First-principles data

* amorphous MoO3 with 4.1 OH per nm² (a model of molybdenum's native oxide), carrying the product of O-H* + Mo(NMe2)4 → O-Mo(NMe2)3* + HNMe2, H2 adsorbed, at a gas pressure of 10 Pa, in a 1.46 nm² simulation cell: transition-state theory on rev-vdW-DF2//r²SCAN+rVV10 (remark: not checked against measurements; includes a rearrangement of the surface; its electronic state is in doubt; one patch of a glass that a learned potential made; the precursor's own reaction is doubtful) log10 of the equilibrium fractional coverage by the intact molecule at 250 °C, ignoring reactions -9.8
* methylated amorphous SiO$_2$ with 2.8 × 10¹⁴ Si-CH$_3$/cm² and 1.4 × 10¹⁴ OH/cm² (SiOCH model), dicobalt hexacarbonyl tert-butylacetylene adsorbed, at a gas pressure of 10 Pa, in a 1.45 nm² simulation cell: transition-state theory on optB88-vdW//r²SCAN+rVV10 (remark: not checked against measurements; one patch of a glass that a learned potential made; the slab may have a lower form) log10 of the equilibrium fractional coverage by the intact molecule at 250 °C, ignoring reactions -6.1
* a-HfO$_2$ with a surface OH coverage of 6.7 per nm², HfCl4 adsorbed on a full inhibitor layer of dichlorodimethylsilane (bound by SiMe2Cl2 + H* → SiC2H6Cl* + HCl; 3.3 per nm²), at a gas pressure of 10 Pa, in a 1.19 nm² simulation cell: transition-state theory on ωB97M-V//r²SCAN+rVV10 (remark: not checked against measurements; one patch of a glass that a learned potential made; with estimated vibrations) log10 of the equilibrium fractional coverage by the intact molecule at 250 °C, ignoring reactions -6.4
* clean (0001) facet of Ru, HfCl4 adsorbed on a full inhibitor layer of p-toluidine (bound by toluidine → C7H8N* + ½ H2; 1.9 per nm²), at a gas pressure of 10 Pa, in a 1.57 nm² simulation cell: transition-state theory on r²SCAN+rVV10 (remark: not checked against measurements; with estimated vibrations) log10 of the equilibrium fractional coverage by the intact molecule at 250 °C, ignoring reactions -3.2
* clean TiN(100), Mo(CO)6 adsorbed on a full inhibitor layer of 1,3-dimethylimidazol-2-ylidene (bound by IMe → C5H7N2* + ½ H2; 3.4 per nm²), at a gas pressure of 10 Pa, in a 1.78 nm² simulation cell: transition-state theory on rev-vdW-DF2//r²SCAN+rVV10 (remark: not checked against measurements; its electronic state is in doubt; the adsorbed precursor is ionized, so this holds only at about one per cell; with estimated vibrations) log10 of the equilibrium fractional coverage by the intact molecule at 250 °C, ignoring reactions -6.4
* clean (111) facet of Cu, TiBr4 adsorbed on a full inhibitor layer of aniline (bound by aniline → C6H6N* + ½ H2; 5.4 per nm²), less one molecule per cell,, at a gas pressure of 10 Pa, in a 1.48 nm² simulation cell: transition-state theory on r²SCAN+rVV10 (remark: not checked against measurements; with estimated vibrations) log10 of the equilibrium fractional coverage by the intact molecule at 400 °C, ignoring reactions -10.6
* (0001)-oriented hexagonal La$_2$O$_3$ with a hydroxyl-terminated surface carrying 10.0 OH sites per nm², HfCl4 adsorbed on a full inhibitor layer of aniline (bound by aniline + OH* → C6H6N* + H2O; 3.3 per nm²), less one molecule per cell,, at a gas pressure of 10 Pa, in a 1.20 nm² simulation cell: transition-state theory on HSE06-D3(BJ)//r²SCAN+rVV10 (remark: not checked against measurements; the slab has a lower form; the surface has many forms, and lower ones may exist; with estimated vibrations) log10 of the equilibrium fractional coverage by the intact molecule at 250 °C, ignoring reactions 0.0
* amorphous Si$_3$N$_4$ functionalized with fluorine at 4.3 atoms/nm² and NH at 4.3 groups/nm², tricarbonyl(2,3-dimethylbutadiene)ruthenium adsorbed, at a gas pressure of 10 Pa, in a 1.16 nm² simulation cell: transition-state theory on optB88-vdW//r²SCAN+rVV10 (remark: not checked against measurements; one patch of a glass that a learned potential made; the slab has a lower form) log10 of the equilibrium fractional coverage by the intact molecule at 250 °C, ignoring reactions -5.6
* a-Al$_2$O$_3$ with a surface OH coverage of 7.2 per nm², Mo(CO)6 adsorbed on a full inhibitor layer of trimethoxy(phenyl)silane (bound by SiPh(OMe)3 + H* → SiC8H11O2* + CH4O; 1.8 per nm²), less one molecule per cell,, at a gas pressure of 10 Pa, in a 1.11 nm² simulation cell: transition-state theory on optB88-vdW//r²SCAN+rVV10 (remark: not checked against measurements; one patch of a glass that a learned potential made; the slab has a lower form; with estimated vibrations) log10 of the equilibrium fractional coverage by the intact molecule at 250 °C, ignoring reactions -4.1
* clean (110) facet of W, bis(cyclopentadienyl)dimethylhafnium adsorbed on a full inhibitor layer of aniline (bound by aniline → C6H6N* + ½ H2; 2.7 per nm²), less one molecule per cell,, at a gas pressure of 10 Pa, in a 1.48 nm² simulation cell: transition-state theory on r²SCAN+rVV10 (remark: not checked against measurements; with estimated vibrations) log10 of the equilibrium fractional coverage by the intact molecule at 250 °C, ignoring reactions -4.3
* wz-CoO(0001) with 5.7 bridging OH nm⁻², as a model of the native oxide on cobalt, tetrakis(dimethylamido)hafnium adsorbed on a full inhibitor layer of (dimethylamino)trimethylsilane (bound by SiMe3(NMe2) + H* → SiC3H9* + C2H7N; 2.8 per nm²), at a gas pressure of 10 Pa, in a 1.40 nm² simulation cell: transition-state theory on r²SCAN+rVV10 (remark: not checked against measurements; with estimated vibrations) log10 of the equilibrium fractional coverage by the intact molecule at 250 °C, ignoring reactions -10.5
* clean CoSi$_2$(111) terminated by a Si-Co-Si trilayer, HfCl4 adsorbed on a full inhibitor layer of aniline (bound by aniline → C6H6N* + H*; 3.6 per nm²), at a gas pressure of 10 Pa, in a 1.10 nm² simulation cell: transition-state theory on rev-vdW-DF2//r²SCAN+rVV10 (remark: not checked against measurements; with estimated vibrations) log10 of the equilibrium fractional coverage by the intact molecule at 250 °C, ignoring reactions -9.0